At the PBEsol level, Mn2Fe2Co3(100) (No. 44) (3.6 Å thick layer) (remark: doubtful) shows a surface energy of 3.12 J/m2. At the r2SCAN level, Ir4Rh6NiPt3 (No. 1) shows a density of states within about 0.4 eV of the Fermi level of 1.299 states/eV per atom and an energy of mixing from Ir2Rh3Pt2 and Ir2Rh3Ni2 in the C2/m structure of 1.558 meV/atom. According to PBEsol, SmRuGe(100) (No. 129) (8.5 Å thick layer) has a mean distance to the nearest neighbour of 2.585 Å, a distance between the film's outermost nuclei of 6.698 Å and a shortest distance between two atoms of 2.439 Å. At the r²SCAN+D3(BJ)+SOC level, ScTa3Nb5 (No. 44) shows a computed band gap of 0.00 eV. According to HISS, Ti substituting for I (site 2 of 2) in a sheet of LiInI4O12 (1 in 8) (remark: doubtful) has an electron affinity of 4.29 eV. At the PET-OMat-S (machine-learned potential) level, neutral ruthenium on the manganese site in Mn2RuC6N6 (No. 162) (30-atom host supercell, chemical potentials taken from the elemental phases) shows a defect formation energy of 2.26 eV. At the M06-HF level, chalcopyrite AgAlS2 (I-42d) shows a computed band gap of 8.20 eV. In experiments on it, the band gap is 3.13 eV (chalcopyrite). At the r2SCAN level, TiVAs(100) (No. 129) (5.3 Å thick layer) shows a density of states within about 0.2 eV of the Fermi level of 0.807 states/eV per atom.